Calculated properties

## amorphous InGaZnO4 quenched at 270 K/ps, O vacancy (charge +1; the missing O was bonded to 1 In, 1 Ga and 2 Zn; nearest metals Ga at 1.8 Å, Zn at 2.1 Å, In at 2.3 Å, Zn at 2.7 Å and Ga at 3.5 Å)
LAK on r2SCAN geometries results
remark: not checked against measurements; a learned potential made the glass; it may ionize in a larger cell; this form is never the stable one in HSE06
standard deviation of the whole ESR pattern from In, Ga and H hyperfine splittings: 43.4 mT
standard deviation of the whole ESR pattern from In, Ga and H hyperfine splittings (without the nucleus that adds most): 14.0 mT
participation ratio of the spin (as a share of a cell of about 170 atoms): 0.058